Q: What does optB86b-vdW on r2SCAN geometries give for Ir diffusion by exchange with a vacancy in Ni₂Al₃ (No. 164) (substituting for Al, as a complex with a vacant Al site) (remark: the same calculation in r2SCAN missed its lab check)?
A: The Q at fixed vacancy concentration is 0.97 eV.

Task: estimate the RPBE on r2SCAN geometries result for V migration by the vacancy mechanism in Ru2Al3 (I4/mmm) (on Ru's site, paired with a vacancy of Ru) (remark: the same calculation in r2SCAN missed its lab check; an upper bound).
Answer: Q at fixed vacancy concentration 2.82 eV

Q: What does PBEsol on r2SCAN geometries give for Ga migration by the vacancy mechanism in IrSi (Pnma) (on Si's site, paired with a vacancy of Si, axes b < a < c) (remark: the same calculation in r2SCAN missed its lab check)?
A: The Q at fixed vacancy concentration is 1.07 eV.

Q: What does optB86b-vdW on r2SCAN geometries give for Pt diffusion by exchange with a vacancy in rhodium aluminide (No. 221) (substituting for Al, as a complex with a vacant Al site) (remark: the same calculation in r2SCAN missed its lab check; an upper bound)?
A: The Q at fixed vacancy concentration is 2.48 eV.

Task: estimate the optB86b-vdW on r2SCAN geometries result for La diffusion by exchange with a vacancy in dititanium nitride (No. 136) (substituting for Ti, as a complex with a vacant Ti site) (remark: the same calculation in r2SCAN missed its lab check).
Answer: Q at fixed vacancy concentration 1.55 eV

Q: What does r2SCAN give for La diffusion by exchange with a vacancy in niobium nitride (No. 187) (substituting for Nb, as a complex with a vacant Nb site) (remark: this method missed its lab check)?
A: The Q at fixed vacancy concentration is 1.87 eV.

Q: What does r2SCAN give for Os diffusion by exchange with a vacancy in titanium nitride (No. 225) (substituting for Ti, as a complex with a vacant Ti site) (remark: this method missed its lab check)?
A: The Q at fixed vacancy concentration is 3.28 eV.

Q: What does r2SCAN give for Ir diffusion by exchange with a vacancy in dimolybdenum carbide (No. 60) (on the Mo site, paired with a V_Mo, axes a < c < b) (remark: this method missed its lab check)?
A: The Q at fixed vacancy concentration is 2.19 eV.

Q: What does RPBE on r2SCAN geometries give for Ir diffusion by exchange with a vacancy in titanium diboride (No. 191) (substituting for Ti, as a complex with a vacant Ti site) (remark: the same calculation in r2SCAN missed its lab check; may not be converged with the cell's size)?
A: The Q at fixed vacancy concentration is 4.48 eV.

Task: estimate the optB86b-vdW on r2SCAN geometries result for Sc migration by the vacancy mechanism in OsAl (Pm-3m) (on Al's site, paired with a vacancy of Al) (remark: the same calculation in r2SCAN missed its lab check; an upper bound).
Answer: Q at fixed vacancy concentration 3.56 eV

Q: What does RPBE on r2SCAN geometries give for W diffusion by exchange with a vacancy in titanium trialuminide (No. 139) (starting from W_Al + V_Al, lowest-energy pair with W moved to the Ti site) (remark: the same calculation in r2SCAN missed its lab check; a lower, disordered structure isn't counted; an upper bound)?
A: The Q at fixed vacancy concentration is 0.83 eV.

Q: What does r2SCAN give for Al diffusion by exchange with a vacancy in titanium disilicide (No. 63) (on the Si site, paired with a V_Si, axes a < c < b) (remark: this method missed its lab check)?
A: The Q at fixed vacancy concentration is 0.92 eV.